Computed values

## Ca3MoO6 in R-3, mobile holes (h⁺)
r²SCAN with spin–orbit coupling results
remark: The holes are so heavy that they may hop rather than move in bands, which the calculation assumes
Seebeck coefficient at 600 K (doping 1e+18 per cm³): 831 μV/K
Seebeck coefficient at 600 K (doping 1e+19 per cm³): 633 μV/K
Seebeck coefficient at 600 K (doping 1e+20 per cm³): 434 μV/K
Seebeck coefficient at 600 K (doping 1e+21 per cm³): 236 μV/K

## Sr3Se2S in P-3m1, electrons in the conduction band
r²SCAN with spin–orbit coupling results
Seebeck coefficient at 600 K (doping 1e+18 per cm³): -583 μV/K
Seebeck coefficient at 600 K (doping 1e+19 per cm³): -386 μV/K
Seebeck coefficient at 600 K (doping 1e+20 per cm³): -197 μV/K
Seebeck coefficient at 600 K (doping 1e+21 per cm³): -60 μV/K

## hexahydroborite (Ca[B(OH)4]2·2H2O), mobile holes (h⁺)
r²SCAN with spin–orbit coupling results
Seebeck coefficient at 600 K (doping 1e+18 per cm³): 787 μV/K
Seebeck coefficient at 600 K (doping 1e+19 per cm³): 589 μV/K
Seebeck coefficient at 600 K (doping 1e+20 per cm³): 391 μV/K
Seebeck coefficient at 600 K (doping 1e+21 per cm³): 200 μV/K

## ZnInGaTe2Se2 in C2, mobile holes (h⁺)
HSE06 with spin–orbit coupling results
Seebeck coefficient at 600 K (doping 1e+18 per cm³): 512 μV/K
Seebeck coefficient at 600 K (doping 1e+19 per cm³): 319 μV/K
Seebeck coefficient at 600 K (doping 1e+20 per cm³): 162 μV/K
Seebeck coefficient at 600 K (doping 1e+21 per cm³): 89 μV/K

## cooperite (PtS), mobile holes (h⁺)
r²SCAN with spin–orbit coupling results
remark: The undoped crystal's own electrons and holes change the coefficient by 10 μV/K or more up to 10¹⁸ per cm³ at 600 K and up to 10¹⁹ at 900 K, and the second set's often at heavier doping and lower temperature too. Those values, of which some even have their sign reversed, hang on the gap, and on giving electrons and holes the same relaxation time. r2SCAN usually makes a gap too narrow. HSE06 gives these bands a gap of 1.48 eV
Seebeck coefficient at 600 K (doping 1e+18 per cm³): 616 μV/K
Seebeck coefficient at 600 K (doping 1e+19 per cm³): 455 μV/K
Seebeck coefficient at 600 K (doping 1e+20 per cm³): 276 μV/K
Seebeck coefficient at 600 K (doping 1e+21 per cm³): 139 μV/K

## SrCaMgSbP in Cmc21, mobile holes (h⁺)
r²SCAN with spin–orbit coupling results
remark: The undoped crystal's own electrons and holes change the coefficient by 10 μV/K or more up to 10¹⁸ per cm³ at 900 K, and the second set's often at heavier doping and lower temperature too. Those values hang on the gap, and on giving electrons and holes the same relaxation time. r2SCAN usually makes a gap too narrow. HSE06 gives these bands a gap of 1.39 eV
Seebeck coefficient at 600 K (doping 1e+18 per cm³): 592 μV/K
Seebeck coefficient at 600 K (doping 1e+19 per cm³): 394 μV/K
Seebeck coefficient at 600 K (doping 1e+20 per cm³): 207 μV/K
Seebeck coefficient at 600 K (doping 1e+21 per cm³): 71 μV/K

## Na3BS3 in C2/c, electrons in the conduction band
r²SCAN with spin–orbit coupling results
Seebeck coefficient at 600 K (doping 1e+18 per cm³): -737 μV/K
Seebeck coefficient at 600 K (doping 1e+19 per cm³): -539 μV/K
Seebeck coefficient at 600 K (doping 1e+20 per cm³): -342 μV/K
Seebeck coefficient at 600 K (doping 1e+21 per cm³): -154 μV/K

## half-Heusler HoPdBi, mobile holes (h⁺)
r²SCAN with spin–orbit coupling results
remark: The undoped crystal's own electrons and holes change the coefficient by 10 μV/K or more up to 10¹⁹ per cm³ at 300 K, up to 10²⁰ at 600 K and up to 10²⁰ at 900 K, and the second set's often at heavier doping and lower temperature too. Those values, of which some even have their sign reversed, hang on the gap, and on giving electrons and holes the same relaxation time. In the DFT code and without spin-orbit coupling, HSE06 gives these bands a gap of 0.15 eV
Seebeck coefficient at 600 K (doping 1e+18 per cm³): -38 μV/K
Seebeck coefficient at 600 K (doping 1e+19 per cm³): -3 μV/K
Seebeck coefficient at 600 K (doping 1e+20 per cm³): 104 μV/K

## C2H5KN3O4PS in P-1, electrons in the conduction band
r²SCAN with spin–orbit coupling results
Seebeck coefficient at 600 K (doping 1e+18 per cm³): -731 μV/K
Seebeck coefficient at 600 K (doping 1e+19 per cm³): -532 μV/K
Seebeck coefficient at 600 K (doping 1e+20 per cm³): -333 μV/K
Seebeck coefficient at 600 K (doping 1e+21 per cm³): -127 μV/K

## Ag3TaTe4 in P-43m, mobile holes (h⁺)
HSE06 with spin–orbit coupling results
Seebeck coefficient at 600 K (doping 1e+18 per cm³): 575 μV/K
Seebeck coefficient at 600 K (doping 1e+19 per cm³): 378 μV/K
Seebeck coefficient at 600 K (doping 1e+20 per cm³): 198 μV/K
Seebeck coefficient at 600 K (doping 1e+21 per cm³): 73 μV/K

## Li6UO6 in R-3m, mobile holes (h⁺)
r²SCAN with spin–orbit coupling results
Seebeck coefficient at 600 K (doping 1e+18 per cm³): 728 μV/K
Seebeck coefficient at 600 K (doping 1e+19 per cm³): 530 μV/K
Seebeck coefficient at 600 K (doping 1e+20 per cm³): 335 μV/K
Seebeck coefficient at 600 K (doping 1e+21 per cm³): 162 μV/K

## Sr6Y2Al4O15 in C2, electrons in the conduction band
HSE06 with spin–orbit coupling results
Seebeck coefficient at 600 K (doping 1e+18 per cm³): -473 μV/K
Seebeck coefficient at 600 K (doping 1e+19 per cm³): -278 μV/K
Seebeck coefficient at 600 K (doping 1e+20 per cm³): -110 μV/K

## Ag2MgSnTe4 in I-42m, electrons in the conduction band
HSE06 with spin–orbit coupling results
Seebeck coefficient at 600 K (doping 1e+18 per cm³): -383 μV/K
Seebeck coefficient at 600 K (doping 1e+19 per cm³): -221 μV/K
Seebeck coefficient at 600 K (doping 1e+20 per cm³): -128 μV/K
Seebeck coefficient at 600 K (doping 1e+21 per cm³): -52 μV/K

## alpha-BeCl2 in Ibam, electrons in the conduction band
HSE06 with spin–orbit coupling results
Seebeck coefficient at 600 K (doping 1e+18 per cm³): -542 μV/K
Seebeck coefficient at 600 K (doping 1e+19 per cm³): -347 μV/K
Seebeck coefficient at 600 K (doping 1e+20 per cm³): -177 μV/K
Seebeck coefficient at 600 K (doping 1e+21 per cm³): -72 μV/K

## Sr2LuNbO6 in P21/c, electrons in the conduction band
r²SCAN with spin–orbit coupling results
Seebeck coefficient at 600 K (doping 1e+18 per cm³): -715 μV/K
Seebeck coefficient at 600 K (doping 1e+19 per cm³): -518 μV/K
Seebeck coefficient at 600 K (doping 1e+20 per cm³): -328 μV/K
Seebeck coefficient at 600 K (doping 1e+21 per cm³): -157 μV/K

## Ba2OI2 in Ibam, electrons in the conduction band
HSE06 with spin–orbit coupling results
Seebeck coefficient at 600 K (doping 1e+18 per cm³): -502 μV/K
Seebeck coefficient at 600 K (doping 1e+19 per cm³): -306 μV/K
Seebeck coefficient at 600 K (doping 1e+20 per cm³): -130 μV/K

## Ge2SiO6 in C2/c, electrons in the conduction band
r²SCAN with spin–orbit coupling results
Seebeck coefficient at 600 K (doping 1e+18 per cm³): -495 μV/K
Seebeck coefficient at 600 K (doping 1e+19 per cm³): -299 μV/K
Seebeck coefficient at 600 K (doping 1e+20 per cm³): -125 μV/K

## Ga8As7P in F-43m, electrons
r²SCAN with spin–orbit coupling results
Seebeck coefficient at 600 K (doping 1e+18 per cm³): -270 μV/K
Seebeck coefficient at 600 K (doping 1e+19 per cm³): -155 μV/K
Seebeck coefficient at 600 K (doping 1e+20 per cm³): -142 μV/K

## cubic Mg2Ge, electrons in the conduction band
HSE06 with spin–orbit coupling results
Seebeck coefficient at 600 K (doping 1e+18 per cm³): -336 μV/K
Seebeck coefficient at 600 K (doping 1e+19 per cm³): -320 μV/K
Seebeck coefficient at 600 K (doping 1e+20 per cm³): -151 μV/K
Seebeck coefficient at 600 K (doping 1e+21 per cm³): -62 μV/K

## CdV2O6 in C2/m, electrons in the conduction band
r²SCAN with spin–orbit coupling results
Seebeck coefficient at 600 K (doping 1e+18 per cm³): -810 μV/K
Seebeck coefficient at 600 K (doping 1e+19 per cm³): -611 μV/K
Seebeck coefficient at 600 K (doping 1e+20 per cm³): -413 μV/K
Seebeck coefficient at 600 K (doping 1e+21 per cm³): -217 μV/K

## Ir2S3 in Pbcn, electrons in the conduction band
r²SCAN with spin–orbit coupling results
remark: The undoped crystal's own electrons and holes change the coefficient by 10 μV/K or more up to 10¹⁹ per cm³ at 900 K, and the second set's often at heavier doping and lower temperature too. Those values hang on the gap, and on giving electrons and holes the same relaxation time. r2SCAN usually makes a gap too narrow. HSE06 gives these bands a gap of 1.70 eV
Seebeck coefficient at 600 K (doping 1e+18 per cm³): -762 μV/K
Seebeck coefficient at 600 K (doping 1e+19 per cm³): -564 μV/K
Seebeck coefficient at 600 K (doping 1e+20 per cm³): -366 μV/K
Seebeck coefficient at 600 K (doping 1e+21 per cm³): -177 μV/K

## HfZrO4 in I41md, electrons
HSE06 with spin–orbit coupling results
Seebeck coefficient at 600 K (doping 1e+18 per cm³): -784 μV/K
Seebeck coefficient at 600 K (doping 1e+19 per cm³): -586 μV/K
Seebeck coefficient at 600 K (doping 1e+20 per cm³): -388 μV/K
Seebeck coefficient at 600 K (doping 1e+21 per cm³): -199 μV/K

## Ba6Sc2W3O18 in R-3m, electrons
HSE06 with spin–orbit coupling results
Seebeck coefficient at 600 K (doping 1e+18 per cm³): -762 μV/K
Seebeck coefficient at 600 K (doping 1e+19 per cm³): -564 μV/K
Seebeck coefficient at 600 K (doping 1e+20 per cm³): -365 μV/K
Seebeck coefficient at 600 K (doping 1e+21 per cm³): -161 μV/K

## SrTeO3 in P21/c, electrons in the conduction band
HSE06 with spin–orbit coupling results
Seebeck coefficient at 600 K (doping 1e+18 per cm³): -642 μV/K
Seebeck coefficient at 600 K (doping 1e+19 per cm³): -444 μV/K
Seebeck coefficient at 600 K (doping 1e+20 per cm³): -249 μV/K
Seebeck coefficient at 600 K (doping 1e+21 per cm³): -83 μV/K

## Ca2Nb2O7 in C2/m, mobile holes (h⁺)
HSE06 with spin–orbit coupling results
Seebeck coefficient at 600 K (doping 1e+18 per cm³): 834 μV/K
Seebeck coefficient at 600 K (doping 1e+19 per cm³): 636 μV/K
Seebeck coefficient at 600 K (doping 1e+20 per cm³): 438 μV/K
Seebeck coefficient at 600 K (doping 1e+21 per cm³): 245 μV/K

## YB4 in P4/mbm, mobile holes (h⁺)
r²SCAN with spin–orbit coupling results
remark: The undoped crystal's own electrons and holes change the coefficient by 10 μV/K or more up to 10²¹ per cm³ at 300 K, up to 10²¹ at 600 K and up to 10²¹ at 900 K, and the second set's often at heavier doping and lower temperature too. Those values hang on the overlap, and on giving electrons and holes the same relaxation time. r2SCAN can close a real gap. HSE06 gives these bands no gap
Seebeck coefficient at 600 K (doping 1e+18 per cm³): 2 μV/K
Seebeck coefficient at 600 K (doping 1e+19 per cm³): 2 μV/K
Seebeck coefficient at 600 K (doping 1e+20 per cm³): 3 μV/K
Seebeck coefficient at 600 K (doping 1e+21 per cm³): 7 μV/K

## RaF2 in Fm-3m, mobile holes (h⁺)
r²SCAN with spin–orbit coupling results
remark: The holes are so heavy that they may hop rather than move in bands, which the calculation assumes
Seebeck coefficient at 600 K (doping 1e+18 per cm³): 887 μV/K
Seebeck coefficient at 600 K (doping 1e+19 per cm³): 688 μV/K
Seebeck coefficient at 600 K (doping 1e+20 per cm³): 490 μV/K
Seebeck coefficient at 600 K (doping 1e+21 per cm³): 292 μV/K

## RbSn2(PO4)3 in R-3, mobile holes (h⁺)
HSE06 with spin–orbit coupling results
remark: The holes are so heavy that they may hop rather than move in bands, which the calculation assumes
Seebeck coefficient at 600 K (doping 1e+18 per cm³): 829 μV/K
Seebeck coefficient at 600 K (doping 1e+19 per cm³): 631 μV/K
Seebeck coefficient at 600 K (doping 1e+20 per cm³): 432 μV/K
Seebeck coefficient at 600 K (doping 1e+21 per cm³): 232 μV/K

## PrSF in P4/nmm, electrons in the conduction band
r²SCAN with spin–orbit coupling results
Seebeck coefficient at 600 K (doping 1e+18 per cm³): -480 μV/K
Seebeck coefficient at 600 K (doping 1e+19 per cm³): -285 μV/K
Seebeck coefficient at 600 K (doping 1e+20 per cm³): -114 μV/K

## ZrSe2 in P63mc, electrons in the conduction band
HSE06 with spin–orbit coupling results
Seebeck coefficient at 600 K (doping 1e+18 per cm³): -722 μV/K
Seebeck coefficient at 600 K (doping 1e+19 per cm³): -524 μV/K
Seebeck coefficient at 600 K (doping 1e+20 per cm³): -326 μV/K
Seebeck coefficient at 600 K (doping 1e+21 per cm³): -133 μV/K

## BiF5 in I4/m, electrons in the conduction band
HSE06 with spin–orbit coupling results
Seebeck coefficient at 600 K (doping 1e+18 per cm³): -577 μV/K
Seebeck coefficient at 600 K (doping 1e+19 per cm³): -380 μV/K
Seebeck coefficient at 600 K (doping 1e+20 per cm³): -192 μV/K
Seebeck coefficient at 600 K (doping 1e+21 per cm³): -62 μV/K

## BeGeAsP in Cc, electrons in the conduction band
HSE06 with spin–orbit coupling results
Seebeck coefficient at 600 K (doping 1e+18 per cm³): -536 μV/K
Seebeck coefficient at 600 K (doping 1e+19 per cm³): -341 μV/K
Seebeck coefficient at 600 K (doping 1e+20 per cm³): -170 μV/K
Seebeck coefficient at 600 K (doping 1e+21 per cm³): -74 μV/K